Computed values

1. MnTi3Se6 (space group R-3, No. 148): Boltzmann equation in r2SCAN fraction of the phonon thermal conductivity carried by interband tunneling at room temperature (r2SCAN BTE) 10.02 %, r2SCAN Boltzmann-equation mean phonon linewidth relative to frequency at room temperature 3.28 %
2. Ca2FeTaO6 (space group P21/m, No. 11): DFT (r2SCAN) Λ50 at room temperature (phonon BTE, r2SCAN) 22.0 nm, Γ_4ph/Γ_total of heat-carrying phonons at room temperature (r2SCAN, BTE) 6.6 %
3. Cr2AlB2 (space group Cmmm), (111) surface: DFT (r2SCAN) workfunction 4.73 eV
4. ScCo2B2 (space group I4/mmm): DFT (r2SCAN) percentage of the positive CTE contribution offset by negative-Grüneisen modes at room temperature (r2SCAN) 0.00 %, direction-averaged CLTE at room temperature (full QHA with r2SCAN) 11.5 ×10⁻⁶ K⁻¹, per-kelvin thermal expansion mismatch stress on a silicon wafer (using the r2SCAN expansivity) 3.21 MPa/K
5. La3In5O12 (space group Ia-3d): Boltzmann equation in r2SCAN fraction of the phonon thermal conductivity carried by interband tunneling at room temperature (r2SCAN BTE) 18.29 %, max-to-min anisotropy ratio of the phonon thermal conductivity at room temperature from r²SCAN BTE calculations 1.00, κ_lat along the lowest-conductivity axis (T = 300 K, BTE, r²SCAN) 4.19 W/mK, r2SCAN Boltzmann-equation mean phonon linewidth relative to frequency at room temperature 2.49 %, lattice thermal conductivity (κxx + κyy + κzz)/3 at room temperature (r2SCAN, BTE) 4.19 W/mK, isotropically averaged lattice contribution to the thermal conductivity for a crystallite size of 20 nm at room temperature (DFT, r2SCAN) 1.72 W/mK
6. Er3Cu4Ge4 (space group Immm, No. 71), (114)-oriented surface: DFT (r2SCAN) workfunction 4.05 eV
7. Mg8Ag (space group I4/mmm, No. 139): DFT (r2SCAN) net magnetic moment μ 0.00 μB per atom
8. Zr2Be2Tl (space group P4/mbm, No. 127): DFT (r2SCAN) average volume per atom 16.8 Å³ per atom